ωB97X-D3(BJ) run on gaseous PtF(acac)⁺, doublet, cation of: (acetylacetonato)fluoroplatinum finished: q_Hirshfeld(Pt) = 0.79 e, q_Hirshfeld(F) = -0.21 e, Hirshfeld charge of the acetylacetonate ligand = 0.42 e, Hirshfeld spin density on Pt = 0.60, Hirshfeld spin density on F = 0.18, net Hirshfeld spin on the acetylacetonate (acac) ligand = 0.22
ωB97X-D3(BJ) run on gaseous Pt(CO)3(py), name: tricarbonyl(pyridine)platinum finished: q_Hirshfeld(Pt) = 0.11 e, stockholder (Hirshfeld) charge on each carbon monoxide ligand = -0.08 e, Hirshfeld charge of the py ligand = 0.13 e
ωB97X-D3(BJ) run on gaseous Pt(CO)3(SMe2)⁺, doublet, cation of: tricarbonyl(dimethyl sulfide)platinum finished: q_Hirshfeld(Pt) = 0.25 e, min. signed Hirshfeld charge on one CO ligand = 0.10 e, most positive Hirshfeld fragment charge of any coordinated CO = 0.12 e, Hirshfeld charge on the dimethyl sulfide ligand = 0.40 e, Hirshfeld spin density on Pt = 0.45, min. Hirshfeld spin pop., single carbonyl ligand = 0.13